First-principles data

crystal  symmetry  functional  result
orthorhombic MoNbSi  Fmmm  PBEsol  lowest optical phonon at the zone centre (negative if imaginary) 146.2 cm⁻¹; electron-phonon coupling constant λ 0.654; electrons' mean free path at 300 K 3.040 nm
monoclinic ordered Hg0.5Cd0.5Te  Cm  HSE06  calculated smallest direct gap 0.675 eV